Calculated properties

Formula  Symmetry  Case  Theory  Remark  Result
AsCdISi  P3m1, #156  -  rev-vdW-DF2  doubtful  density of states within about 0.2 eV of the Fermi energy 0.170 states/eV per atom
intermetallic Mg3Cd5  P3m1, #156  +3% uniaxial strain along [1-100]  GGA-PBEsol  -  density of states within about 0.2 eV of the Fermi energy 0.365 states/eV per atom; σ (uniaxial, tension positive) 0.988 GPa
CSi  P6_3/mmc, #194  -  GGA-PBEsol  -  density of states within about 0.2 eV of the Fermi energy 0.117 states/eV per atom; E − E(P3m1) 707.9 meV/atom
L12 TiCo3  Pm-3m  -  r²SCAN  doubtful  density of states within about 0.2 eV of the Fermi energy 0.783 states/eV per atom; avg. Fermi velocity vF 2.959 10⁵ m/s; spin polarization near EF -91.03 %; maximum local spin moment 1.342 Bohr magnetons